First-principles data

Task: estimate the r2SCAN+D3(BJ)-ATM result for cubic In$_2$Si$_2$O$_7$ [Fd$\bar{3}$m].
Answer: formation energy from the elements -2.44 eV per atom

Q: What does DFT-PBEsol give for monoclinic barium molybdenum oxide (Ba$_3$MoO$_6$) [C2/m] ((010) biaxial strain, ε = +1%)?
A: The computed minimum vertical band gap is 2.403 eV.

Q: What does DFT-PBEsol give for orthorhombic C$_5$Si$_3$ [Amm2]?
A: The volume per atom is 9.6 Å³/atom.

Q: What does HSE06+D3(BJ) give for orthorhombic PtNO$_2$F$_6$ [Cmmm] (under an applied pressure of 6 GPa)?
A: The volume per atom is 11.2 Å³/atom.